Computed values

1. CaHfIrZn(110) surface (space group F4̄3m, no. 216), 9.4 Å film: RPBE calculated energy gap 0.00 eV